According to rigid-ion Morse (force field), TiMg2GeO6 [R3] has an elastic-constant Debye temperature TD of 678.8 K.
At the HSE06 hybrid DFT level, ordered Mg0.4Cd0.6S0.6Se0.4 [R3m] (-3% (0001) biaxial strain) shows a lowest zone-centre optic mode frequency (negative when imaginary) of 26.44 cm-1.